zinc-blende ZnS, Na_Zn–Na_Zn pair, charge 0, atom: Na with 4 S at 2.60 to 2.73 Å, part of the defect / r²SCAN / net Bader charge on Na in the ground state: 0.84 e
cubic AlOs (No. 221), Na_Al defect / r²SCAN / Na Bader charge: 0.74 e / Na site moment, m(Na): 0 Bohr magnetons / V_rel: 3.9 Å^3 / d_min(Na-Os): 2.67 Å / d_min(Na-Al): 2.97 Å